Calculated properties

Within r2SCAN+rVV10, AlPdCa2 in R3m, no. 160 is found to have a states at Fermi level of 0.59 per eV per atom and an unenhanced Sommerfeld coefficient of 5.60 mJ/(mol K²). Pt3Ba8S in R-3m, no. 166 was studied in r2SCAN+rVV10, where its states at Fermi level equals 0.62 per eV per atom and its unenhanced Sommerfeld coefficient equals 17.5 mJ/(mol K²). Within DFT-r2SCAN, Ga4Rh5Fe in P4/mmm, no. 123 is found to have a states at Fermi level of 0.31 per eV per atom and an unenhanced Sommerfeld coefficient of 7.4 mJ/(mol K²). Sr6Au2Ga in Fmmm was studied in r2SCAN+rVV10, where its states at Fermi level equals 0.54 per eV per atom and its unenhanced Sommerfeld coefficient equals 11.34 mJ/(mol K²).